crystal	space group	case	functional	remark	e²qQ/h for ¹⁷O [MHz]	atomic spin population (Voronoi partitioning) [electrons]
rutile titania	P42/mnm	Hg_Ti, charge -1, spin 1/2, about Ci symmetry, nucleus: O with 2 Ti at 1.89 to 1.90 Å and 1 Hg at 2.11 Å, 2.11 Å from the atom with the most spin, mean of 2 alike	r2SCAN on HSE06 geometries	this charge is never the stable one	-4.42	0.074
monoclinic ZrO2	P21/c	N on O's site next to Y on Zr's site, charge -1, spin 1/2, on the O site with 4 Zr at a mean 2.21 Å, about C1 symmetry, nucleus: O with 2 Zr at 2.01 to 2.10 Å and 1 Y at 2.18 Å, 2.68 Å from the atom with the most spin	r2SCAN on HSE06 geometries	this charge is never the stable one	-0.89	0.030